{"formula": "La3Ni2O8Ra", "sg": "No. 38", "xc": "r2SCAN+U", "depth of the opposite-spin VBM below the overall VBM [eV]": 0.42, "spin splitting between the conduction band edges [eV]": 1.67}